Calculated properties

Formula & Symmetry & Case & Method & Remark & Result \\
\hline
C & No. 227 & Be$_{C}$–O$_{C}$ complex, charge +1, spin 1/2, about Cs symmetry, nucleus: C with 4 C at 1.53 to 1.55 Å, 4.02 Å from the atom with the most spin, mean of 2 alike & HSE06 & - & isotropic ¹³C hyperfine coupling a 6.85 MHz; axial ¹³C hyperfine coupling b (A∥ = a + 2b) 3.55 MHz; net spin on the atom (in its Voronoi cell) 0.023 electrons; net s spin on the atom (in its PAW sphere) 0.001 electrons; net p spin on the atom (in its PAW sphere) 0.016 electrons \\
4H-SiC & P63mc & Ca on Si's site, 4H polytype, charge 0, spin 1, on the quasi-cubic site of Si, about Cs symmetry, nucleus: C with 4 Si at 1.87 to 1.90 Å, 2.78 Å from the atom with the most spin, mean of 2 alike & r2SCAN on HSE06 geometries & in a test radical the isotropic part was over 25% off the all-electron value & isotropic ¹³C hyperfine coupling a 10.3 MHz; axial ¹³C hyperfine coupling b (A∥ = a + 2b) 2.95 MHz \\